Simulation summary

[DFT (PBEsol)] C2Nb2Si3Ta3 [Imm2]: average DOS within approximately ±0.4 eV of the Fermi level = 0.635 states/eV per atom
[DFT (PBE)] HfN3Ti2 [P2/m], C replacing N (site 2 of 4), 16.7% C-doped: average DOS within approximately ±0.4 eV of the Fermi level = 0.396 states/eV per atom
[r2SCAN+SOC] HfMoN2 [P3m1], neutral Hf vacancy, simulation box of 36 atoms: average DOS within approximately ±0.4 eV of the Fermi level = 0.470 states/eV per atom
[DFT (PBEsol)] full-Heusler Co2GaMn: average DOS within approximately ±0.4 eV of the Fermi level = 0.674 states/eV per atom, spin polarization around the Fermi energy = 54.24 %, largest on-site spin moment = 2.739 μB; vs experimental value: ordered moment 3 μB (L21, for Mn)
[DFT (r2SCAN)] AlHf3N [Cmcm]: average DOS within approximately ±0.4 eV of the Fermi level = 0.458 states/eV per atom
[rVV10] Ge3Sb2Se6 [R3m], Si replacing Sb (site 2 of 2), 16.7% Si-doped: average DOS within approximately ±0.4 eV of the Fermi level = 0.148 states/eV per atom
[DFT-LDA] CNb4P3 [P3m1], neutral Nb vacancy (site 7 of 8), simulation box of 48 atoms: average DOS within approximately ±0.4 eV of the Fermi level = 0.418 states/eV per atom
[DFT-LDA] ScSe2Te2V [P-6m2]: average DOS within approximately ±0.4 eV of the Fermi level = 0.606 states/eV per atom, spin polarization around the Fermi energy = -11.21 %, largest on-site spin moment = 1.001 μB